DFT results

| Compound | Space group | Functional | Result |
|---|---|---|---|
| NiGeIrO$_6$ | P$\bar{3}$1c | r2SCAN+U | basal-plane hole effective mass 2.3 m_0; hole eff. mass (c direction) 2.8 m_0 |
| Li$_2$MgBr$_4$ | Cmmm | r2SCAN meta-GGA | hole mass along the a-axis 1.4 m_0; hole effective mass along b 2.0 m_0; hole eff. mass (c direction) 2.7 m_0 |
| RbCuMoCl6 | C2 | r2SCAN+U+rVV10 | effective hole mass 21° away from the [10$\bar{1}$] direction 5.5 m_0; effective hole mass 14° away from the [101] direction 24 m_0 |
| Ba$_3$TeSe$_2$ | Immm | r2SCAN+rVV10 | hole mass along the a-axis 0.50 m_0; hole eff. mass (c direction) 0.88 m_0; hole effective mass along b 1.1 m_0 |
| Fr$_3$NbTeS$_3$ | R3m | r2SCAN+rVV10 | basal-plane hole effective mass 18 m_0; hole eff. mass (c direction) 10 m_0 |
| NaZnF$_4$ | P2$_1$/c | r2SCAN meta-GGA | hole effective mass at 3 degrees from the crystallographic c direction 4.0 m_0; hole effective mass along b 6.2 m_0; hole effective mass at 3° from the normal to the bc plane 47 m_0 |
| MgGa2SiN4 | I-42m | r2SCAN meta-GGA | basal-plane hole effective mass 1.6 m_0; hole eff. mass (c direction) 0.83 m_0 |
| C$_{18}$H$_{16}$O$_5$S | P$\bar{1}$ | r2SCAN+rVV10 | hole mass along the a-axis 2.9 m_0 |